NbTi2Ru3 (P4/mmm), on the lattice of ZrTi2Ru3 by hybrid DFT (HSE06) → lowest Γ-point phonon frequency excluding acoustic modes (imaginary reported as negative) 106.4 cm⁻¹
CuCaGe (P4/nmm) by PET-OMat-S (machine-learned potential) → lowest Γ-point phonon frequency excluding acoustic modes (imaginary reported as negative) 64.16 cm⁻¹
MgCd2S2Te (P3m1), at 6 GPa by DFT-PBEsol → lowest Γ-point phonon frequency excluding acoustic modes (imaginary reported as negative) 13.17 cm⁻¹
ZnNa2SiS2Se2 (Fmm2) by PET-OMAD-S (machine-learned potential) → lowest Γ-point phonon frequency excluding acoustic modes (imaginary reported as negative) 54.56 cm⁻¹
CuMg2Si2 (P4/mbm) by PET-OMAD-S (machine-learned potential) → lowest Γ-point phonon frequency excluding acoustic modes (imaginary reported as negative) 48.50 cm⁻¹
InPd3 (Pm-3m) by DFT (r2SCAN) → lowest Γ-point phonon frequency excluding acoustic modes (imaginary reported as negative) 119.0 cm⁻¹, EPC constant λ 0.260, electronic MFP λ_e (T = 300 K) 12.49 nm
Tl2ZnCl2 (I4/mmm) by DFT-PBEsol → lowest Γ-point phonon frequency excluding acoustic modes (imaginary reported as negative) -32.70 cm⁻¹, mean clamped-ion dielectric constant 4.937, n_avg (long-wavelength limit, mean over directions) 2.222
Au2Ti (I4/mmm), under biaxial strain of -1.2% in the (100) plane by DFT-PBEsol → lowest Γ-point phonon frequency excluding acoustic modes (imaginary reported as negative) 119.0 cm⁻¹